Formula; System; Functional; Remark; Result
single H substituting for one O in amorphous In–Zn oxide of composition In:Zn = 1:3; charge state +1, H bonded to Zn (1.75 Å) and In (1.93 Å), closest O 2.72 Å away from H; r²SCAN; "a learned potential made the glass; this method's wavenumbers just missed their lab check"; "top harmonic frequency among the H vibrations 1321 cm⁻¹; Bader charge on H -0.46 e"
F doping on the O site in an amorphous ZrO2 capacitor stack with Pt(111) electrodes on both sides; interface #1, 2.4 Å from the electrode's outermost atomic layer, first shell of 1 Pt and 3 Zr, 9.9×10¹³/cm²; r²SCAN; "one site in one model; includes a wider rearrangement of the stack; not checked against measurements"; defect formation energy, EF set by the metal electrode, μ from the total energies of the F2 and O2 molecules -1.06 eV
C_B–H_ad complex in free-standing monolayer h-BN; -; HSE; "the carrier is lower when delocalised; the conduction band edge is a weakly bound state; such values missed their lab check"; (0/-1) charge transition level below the CBM -0.78 eV
fluorinated wurtzite ZnO(10-10), with 11.9 F per nm²; ligand transfer F* + SiCl(CH3)3 → Cl* + SiF(CH3)3, which hands Cl to a top Zn atom (originally bonded to 4 F and 1 O), 1.34 nm² cell; ωB97M-V//r2SCAN+rVV10; "not checked against measurements; the surface is metastable, as it has a lower form"; "adsorption energy of the reactant in the initial state, negative when bound -0.69 eV; energy of reaction between the separated reactants and the separated products -0.91 eV; ΔE_rxn (separated reactants → adsorbed products, before desorption) -1.16 eV; E_des of the gaseous product 0.25 eV"